Calculated properties

amorphous In-Ga oxide (In:Ga = 1:5), O atom (neighbours Ga at 1.93 Å (which has 6 O), In at 2.04 Å (6 O), In at 2.13 Å (5 O)), defect-free, quenched sample 7, 1 eV broadening, energy scale calibrated to ZnO's measured peak; r²SCAN with a full core hole (remark: such values missed their lab check; a learned potential made the glass); leading-edge position of the O K-edge XAS at σ_abs = 0.25 Mb: 531.21 eV; spectral centroid Ec of the oxygen K-edge absorption in the range 528 to 548 eV: 538.66 eV; position of the 1st of 4 absorption peaks at the O K edge: 532.6 eV; O K-edge photoabsorption peak location (no. 2 of 4): 535.5 eV; photon energy at the 3rd of 4 O K-edge absorption maxima: 539.6 eV; O K-edge XANES peak energy (peak 4 of 4): 545.6 eV
amorphous In-Ga-Zn oxide (In:Ga:Zn = 3:2:1), O atom (neighbours Ga at 1.88 Å (which has 4 O), Ga at 2.02 Å (5 O), In at 2.28 Å (6 O), In at 2.49 Å (6 O)), defect-free, quenched sample 3, 1 eV broadening, energy scale calibrated to ZnO's measured peak; LAK with a full core hole on r²SCAN geometries (remark: such values missed their lab check; a learned potential made the glass); leading-edge position of the O K-edge XAS at σ_abs = 0.25 Mb: 531.98 eV; spectral centroid Ec of the oxygen K-edge absorption in the range 528 to 548 eV: 538.06 eV; position of the 1st of 2 absorption peaks at the O K edge: 534.1 eV; O K-edge photoabsorption peak location (no. 2 of 2): 540.0 eV
amorphous InGaZnO4 of low density (5.24 g/cm³), O atom (neighbours Zn at 2.07 Å (which has 4 O), Zn at 2.07 Å (4 O), In at 2.09 Å (4 O), In at 2.21 Å (5 O); 2.73 Å from the defect) at an O vacancy (charge +2; the missing O was bonded to 2 In, 1 Ga and 1 Zn; nearest metals Zn at 1.9 Å, Ga at 2.0 Å, In at 2.3 Å, In at 3.1 Å and In at 3.6 Å), 1 eV broadening, energy scale calibrated to ZnO's measured peak; LAK with a full core hole on r²SCAN geometries (remark: such values missed their lab check; a learned potential made the glass; includes a lasting rearrangement of the glass); leading-edge position of the O K-edge XAS at σ_abs = 0.25 Mb: 531.24 eV; spectral centroid Ec of the oxygen K-edge absorption in the range 528 to 548 eV: 538.53 eV; position of the 1st of 4 absorption peaks at the O K edge: 533.2 eV; O K-edge photoabsorption peak location (no. 2 of 4): 539.7 eV; photon energy at the 3rd of 4 O K-edge absorption maxima: 542.3 eV; O K-edge XANES peak energy (peak 4 of 4): 545.7 eV
amorphous Ga-Zn oxide (Ga:Zn = 1:1), O atom (neighbours Ga at 1.79 Å (which has 4 O), Ga at 1.81 Å (5 O), Zn at 2.03 Å (4 O)), defect-free, quenched sample 3, 1 eV broadening, energy scale calibrated to ZnO's measured peak; r²SCAN with half a core hole (remark: such values missed their lab check; a learned potential made the glass); leading-edge position of the O K-edge XAS at σ_abs = 0.25 Mb: 532.56 eV; spectral centroid Ec of the oxygen K-edge absorption in the range 528 to 548 eV: 539.66 eV; position of the 1st of 2 absorption peaks at the O K edge: 537.7 eV; O K-edge photoabsorption peak location (no. 2 of 2): 542.2 eV
amorphous indium gallium oxide with an atomic In:Ga ratio of 2:1, O atom (neighbours Ga at 1.89 Å (which has 4 O), In at 2.25 Å (6 O), In at 2.26 Å (6 O), In at 2.36 Å (6 O)), quenched sample no. 8, free of defects, convolved with a 1 eV broadening function, energies calibrated on the observed peak of ZnO; LAK with a full core hole on r²SCAN geometries (remark: such values missed their lab check; a learned potential made the glass); leading-edge position of the O K-edge XAS at σ_abs = 0.25 Mb: 532.24 eV; spectral centroid Ec of the oxygen K-edge absorption in the range 528 to 548 eV: 537.81 eV; position of the 1st of 3 absorption peaks at the O K edge: 534.0 eV; O K-edge photoabsorption peak location (no. 2 of 3): 536.5 eV; photon energy at the 3rd of 3 O K-edge absorption maxima: 538.1 eV
amorphous oxide with a metal composition of In:Ga:Zn = 2:1:3, O atom (neighbours Zn at 1.99 Å (which has 4 O), In at 2.15 Å (6 O), In at 2.19 Å (5 O), Zn at 2.23 Å (5 O)), quenched sample no. 5, free of defects, convolved with a 1 eV broadening function, energies calibrated on the observed peak of ZnO; LAK with a full core hole on r²SCAN geometries (remark: such values missed their lab check; a learned potential made the glass); leading-edge position of the O K-edge XAS at σ_abs = 0.25 Mb: 531.50 eV; spectral centroid Ec of the oxygen K-edge absorption in the range 528 to 548 eV: 538.07 eV; position of the 1st of 3 absorption peaks at the O K edge: 533.2 eV; O K-edge photoabsorption peak location (no. 2 of 3): 537.5 eV; photon energy at the 3rd of 3 O K-edge absorption maxima: 545.7 eV